First-principles data

1. orthorhombic antimony trisulfide, nickel substituting for antimony (Ni$_\text{Sb}$) (5-fold site), 1 of 16 replaced: r2SCAN+rVV10 substitution energy 0.90 eV
2. Nb$_5$Te$_4$ (I4/m, No. 87), yttrium substituting for niobium (Y$_\text{Nb}$) (7-fold site), 1 of 15 replaced: MACE-MPA-0 (machine-learned potential) substitution energy -0.80 eV
3. H$_4$CdCN$_2$OCl$_2$ (P-1, No. 2), selenium substituting for chlorine (Se$_\text{Cl}$) (2-fold site), 1 of 8 replaced: MACE-MPA-0 (machine-learned potential) (remark: doubtful: it includes the strain energy of another functional's geometry) substitution energy 2.07 eV
4. Mg$_3$VRh$_4$ (R-3m, No. 166), iron substituting for rhodium (Fe$_\text{Rh}$) (next to 7 Mg, 6 Rh and 1 V), 1 of 16 replaced: GGA-PBEsol substitution energy 1.63 eV
5. arsenic pentasulfide (C2/c, No. 15), iodine substituting for sulfur (I$_\text{S}$) (site 2 of 3), 1 of 20 replaced: r2SCAN+D3(BJ) substitution energy 0.33 eV
6. Rb$_2$NiAs$_2$ (C2/c, No. 15), cobalt substituting for nickel (Co$_\text{Ni}$), 1 of 6 replaced: MACE-MPA-0 (machine-learned potential) substitution energy 0.63 eV
7. Hf$_3$C$_2$Sn (P6$_3$/mmc, No. 194), aluminum substituting for tin (Al$_\text{Sn}$), 1 of 6 replaced: SevenNet-l3i5 (machine-learned potential) substitution energy 0.30 eV
8. PbGeTeO$_6$ (P312, No. 149), vanadium substituting for tellurium, 1 of 6 replaced: r²SCAN (remark: doubtful) substitution energy -2.99 eV
9. AlB2-type scandium diboride, fluorine substituting for boron (F$_\text{B}$), 1 of 16 replaced: r²SCAN substitution energy -0.15 eV
10. Zr$_5$Ge$_3$N (P6$_3$/mcm, No. 193), carbon substituting for nitrogen (C$_\text{N}$), 1 of 4 replaced: r2SCAN+SOC (remark: doubtful: it includes the strain energy of another functional's geometry) substitution energy 1.88 eV
11. Sn2GeSi (Pm), Bi substituting for Sn (site 4 of 6), 1 in 12: HSE (remark: doubtful: it includes the strain energy of another functional's geometry) substitution energy 0.83 eV
12. CaSi$_3$ (I4/mmm, No. 139), aluminum substituting for silicon (Al$_\text{Si}$) (site 2 of 2), 1 of 48 replaced: LDA (remark: doubtful: it includes the strain energy of another functional's geometry) substitution energy -0.07 eV
13. B2 cobalt aluminide (Pm-3m, No. 221), indium substituting for aluminum (In$_\text{Al}$), 1 of 16 replaced: r²SCAN substitution energy 2.27 eV
14. HfAuIn (P-6m2, No. 187), aluminum substituting for indium (Al$_\text{In}$), 1 of 12 replaced: TM (remark: doubtful: it includes the strain energy of another functional's geometry) substitution energy -0.53 eV
15. RaAs3 (C2/m), Rb substituting for Ra, 1 in 8: HSE (remark: doubtful: it includes the strain energy of another functional's geometry) substitution energy 1.60 eV
16. TaZn3 (P63/mmc), Nb substituting for Ta (site 2 of 2), 1 in 12: GGA-PBEsol substitution energy -0.37 eV